α-cristobalite SiO2(101) surface with 4.9 single silanol groups per nm², Mg atom (bonded to 4 N, and to O of the surface) of intact adsorbed bis(N,N'-diisopropylacetamidinato)magnesium, at a coverage of 0.61/nm²; HSE06 ΔSCF on r2SCAN+rVV10 geometries (remark: its lab check passed, but had no case like this; its calibration, in a metal, may not carry over; at best metastable, as a reacted form is lower); binding energy Eb of the magnesium 2p3/2 level with respect to the vacuum level of the surface without adsorbates (calibrated to one measured line) 55.85 eV